Calculated properties

According to r²SCAN+rVV10, monoclinic Al2GeSiTe6 in Cc has a calculated bandgap of 1.3 eV.
According to r²SCAN+rVV10, SnF3 in P-1 has a calculated bandgap of 4.0 eV.
At the r2SCAN level, monoclinic Hf3N5Sc in Cm shows a calculated bandgap of 1.7 eV.
At the r²SCAN+U level, orthorhombic Al2BO6V in Pnma shows a calculated bandgap of 1.9 eV.
According to r2SCAN, rhombohedral Al3Pd4Sc in R-3m has a calculated bandgap of 0.0 eV.
According to PBEsol, Ti2VRu6SnGe2 in I4/mmm has a calculated bandgap of 0.0 eV.
According to r²SCAN+rVV10, rhombohedral AsBO3 in R3 has a calculated bandgap of 4.5 eV.
At the HSE06 level, cubic CuFeO2 in I2_13 shows a calculated bandgap of 2.8 eV. In the lab, CuFeO2 (R-3m) shows a band gap of 1.5 eV (p-type).
At the r2SCAN level, orthorhombic AuCa4Sb3 in P2_12_12_1 shows a calculated bandgap of 0.3 eV.
According to r2SCAN, rhombohedral Mg9Nb7O24 in R3 has a calculated bandgap of 0.0 eV.
At the HSE06 level, rhombohedral FMn in R-3m shows a calculated bandgap of 1.8 eV.
At the r2SCAN level, tetragonal AlAu6Cu2 in P4_2/mnm shows a calculated bandgap of 0.0 eV.
According to HSE06, Mn2GeWO6 in P21/c has a calculated bandgap of 1.6 eV.
At the HSE06 level, rhombohedral O3RuTl in R-3 shows a calculated bandgap of 2.0 eV.
According to r²SCAN+rVV10, cubic O4Ru in I-43m has a calculated bandgap of 2.4 eV.
At the r²SCAN+rVV10 level, trigonal Bi3W in P-3m1 shows a calculated bandgap of 0.0 eV.
At the r2SCAN level, trigonal Gd2Mg2O5 in P-3m1 shows a calculated bandgap of 4.2 eV.
According to r2SCAN, NbZnAlSi in Imm2 has a calculated bandgap of 0.0 eV.
According to r²SCAN+rVV10, orthorhombic AuNbSbTe4 in Amm2 has a calculated bandgap of 0.0 eV.
At the r²SCAN+rVV10 level, rhombohedral Sb8Sm5Th3 in R-3m (remark: 4f levels left out) shows a calculated bandgap of 0.0 eV.
According to an optimally tuned hybrid with spin-orbit coupling, orthorhombic BaNbO4Rb in P2_12_12_1 has a calculated bandgap of 7.0 eV.
At the HSE06 level, monoclinic FO4Rh3 in Cm shows a calculated bandgap of 2.1 eV.
At the r²SCAN+rVV10 level, monoclinic C2F4O4S in P2_1/c shows a calculated bandgap of 7.0 eV.
At the HSE06 with spin-orbit coupling level, trigonal PoSeTe in P-3m1 shows a calculated bandgap of 0.0 eV.